Q: What does r²SCAN give for CdTe [F-43m] (in shear on (111) along [1-10], other stresses relaxed)?
A: The distance between the Cd-Te neighbours that the load stretches most (at 38.5% shear strain) is 2.927 Å, the distance between the Cd-Te neighbours that the load stretches most (at 40.2% shear strain) is 2.934 Å and the distance between the Cd-Te neighbours that the load stretches most (at 42% shear strain) is 2.942 Å.

Q: What does CCSD(T)//ωB97X-D3(BJ) give for the gas-phase dissociative ionization e⁻ + InH2Me → InH2 + CH3⁺ + 2 e⁻ (remark: not checked against measurements)?
A: The thermochemical threshold energy at 0 K is 12.54 eV.